DFT results

| Crystal | Space group | Functional | Remark | Energy of mixing from MgCr5Te8 and MgCr5Se8 in the F-43m structure [meV/atom] |
|---|---|---|---|---|
| monoclinic Cr₅MgSe₅Te₃ | Cm | PBEsol | doubtful: the cell and its end members may not have kept one structure | -8.736 |